First-principles data

At the r2SCAN+U level, Fe2AlVO6 [Pna21] shows a largest atomic moment of 3.88 μB, a magnetisation of 0.00 T and a lead of parallel spins over the best other order of -153 meV per magnetic atom.